Ca<sub>14</sub>CdZnO<sub>16</sub> (space group P4/mmm, no. 123) by HSE06 => average volume per atom 13.5 A^3/atom